Computed values

According to r2SCAN+rVV10, the band of the Si-O stretch of OH bonded to Si (mixed with the bend of OH bonded to Si; motion of the slab's own bonds; 4 modes per cell) at the reacting site before the step O-H* + SiH2I2 → O-SiH2I* + HI on α-cristobalite SiO2(101) with 4.9 single silanols per nm² (1.6 nm² cell) has a ⟨d⟩ of the stretching bonds of 1.630 angstrom, a Cartesian force constant of the bonded pair projected onto the bond axis of 26.4 eV/Å² and a contribution of the assigned motion to the band of 50 %.

According to DFT (PBEsol), the band of the Si-O stretch of O bonded to Hf and Si (mixed with the Hf-O stretch of O bonded to Hf and Si; one mode per cell) at the reacting site after the step O-H* + Hf(NEtMe)4 → O-Hf(NEtMe)3* + HNEtMe on Si(100)-(2×1), with one OH and one H on each dimer, and every OH on the same side of the row (1.2 nm² cell) (remark: the product may have lower forms) has a ⟨d⟩ of the stretching bonds of 1.651 angstrom.